DFT results

RPBE//rev-vdW-DF2 gives CH2NC* → CH2* + CN* on Si-terminated NiSi2(111) (remark: not checked against measurements) a reaction energy relative to isolated adsorbed species, without coadsorbate interactions of -0.19 eV. r2SCAN (VASP) predicts that In-site Be at the (111) ISF in indium(III) arsenide (InAs) in F-43m (defect charge of -1) has a Bader charge on Be at the site closest to the fault plane of 1.5 e, a minimum Be–As separation for the site nearest the fault plane of 2.340 Å, an off-center displacement of Be at the site closest to the fault plane of 0.01 Å, a Bader charge on Be in the bulk-like region far from the fault of 1.5 e, a d_min(Be–As) far from the fault of 2.340 Å and a Be off-site displacement (far from the fault plane) of 0.01 Å. HSE06 on r2SCAN geometries gives a metal with a share of the trapped electrons at interstitial H (charge -1; with two electrons trapped on metals) in InGaZnO4 in the amorphous phase (remark: such values missed their lab check; a learned potential made the glass; some sites may ionize in a larger cell; some sites aren't minima in HSE06; most sites include a lasting rearrangement of the glass; most sites are probably less stable than at charge +1) a magnitude of the ⁶⁷Zn quadrupole coupling constant C_Q, averaged over 23 sites where the metal is Zn of 23.9 MHz, an unsigned ⁶⁷Zn QCC (C_Q), min. over 23 Zn sites of 13.1 MHz, a largest absolute ⁶⁷Zn quadrupole coupling constant C_Q among 23 sites occupied by Zn of 47.7 MHz, a standard deviation (1σ) of the magnitude of the ⁶⁷Zn quadrupolar coupling constant C_Q over 23 Zn sites of 8.6 MHz, a size of the quadrupole coupling C_Q of ⁶⁷Zn (mean over the 19 sites where it's bonded to 3 O) of 24.1 MHz and a size of the quadrupole coupling C_Q of ⁶⁷Zn (mean over the 3 sites where it's bonded to 4 O) of 16.7 MHz. PBE0-D3(BJ)//ωB97X-D3(BJ) predicts that the neutral Cl loss channel in DEA to gaseous CoCl2(OH2) leaving CoCl(OH2)⁻ as a loosely bound complex (remark: not checked against measurements; a ground state's spin is unsure) has a reaction threshold energy from thermochemistry at 0 K of 3.05 eV. HSE06 on r2SCAN geometries gives an In atom (neighbours O at 2.15, 2.16, 2.19, 2.20 and 2.32 Å; nearest metal In at 3.09 Å; 2.14 Å from the defect) with the most spin in its sphere at an O vacancy (charge +1; the missing O was bonded to 4 In; nearest metals In at 2.1 Å, In at 2.2 Å, In at 2.3 Å, In at 2.7 Å and Ga at 3.6 Å) in amorphous indium gallium oxide with an atomic In:Ga ratio of 2:1 (remark: a learned potential made the glass; this form is never the stable one in HSE06) a s-projected atomic spin population (PAW sphere) of 0.074 electrons, an atomic p spin population (PAW sphere) of 0.058 electrons and a spin-up minus spin-down d occupation in the atom's PAW sphere of 0.012 electrons. RPBE on r2SCAN+rVV10 geometries predicts that one Mo atom on free-standing monolayer 1H-MoS2 with Re in place of one Mo (remark: the same calculation in r2SCAN+rVV10 missed its lab check; a lower state that displaces an atom of the sheet isn't counted) has a binding energy at the global-minimum site with respect to the free atom, positive if bound of 2.39 eV and a ΔE at the most stable site, relative to an adatom on the defect-free sheet of -1.57 eV. harmonic transition-state theory on RPBE//rev-vdW-DF2 gives dissociation of adsorbed SiCl2F into SiClF* and Cl* on Si-terminated TaSi2(10-12) a log10(k_f/s⁻¹) at 200 °C of 9.6, a log10(k_f/s⁻¹) at 300 °C of 10.2, a log10(k_f/s⁻¹) at 400 °C of 10.6 and a log10(k_rev/s⁻¹) at 300 °C, per site at unit coverages of 9.3. DD-PBE0 on HSE06 geometries gives Sn on Si's site in β-Si3N4 in P63/m (charge -1, spin 1/2, about Cs symmetry, nucleus: Sn with 4 N at 2.03 to 2.11 Å, part of the defect and with the most spin) (remark: this charge is never the stable one) a local spin population from Voronoi analysis of 0.406 electrons. rev-vdW-DF2//r2SCAN+rVV10 gives the reaction O-H* + MoF6 → O-MoF5* + HF on Cu2O(100) with 5.6 bridging OH per nm² (a model of copper's native oxide) (1.43 nm² cell) (remark: r2SCAN+rVV10 missed its lab check on barriers; a spin crossing wasn't calculated) a transition-state level, with the zero of energy at the separated reactants of -0.46 eV. PBE0-D3(BJ)//ωB97X-D3(BJ) gives the gas-phase dissociative ionization e⁻ + SnMeI3 → SnI3 + CH3⁺ + 2 e⁻ (remark: not checked against measurements) a reaction threshold energy from thermochemistry at 0 K of 12.50 eV. PBEsol on HSE06+D3(BJ) geometries predicts that the mean line of the regular S atoms inside the monolayer MoS2 in a stack of h-BN on monolayer MoS2 (remark: one small model of the interface) has a 1σ site-to-site variation in initial-state ΔBE(S 2p) of 0.00 eV. ωB97M-V//ωB97X-D3(BJ) predicts that gaseous SiHBr2I (name: dibromoiodosilane) has a contribution of iodine 5p atomic orbitals to the molecular orbital that loses an electron on vertical ionization of 83 %, a contribution of bromine 4p atomic orbitals to the molecular orbital that loses an electron on vertical ionization of 16 % and a root-mean-square orbital radius r_rms of the electron removed by vertical ionization of 2.0 Å.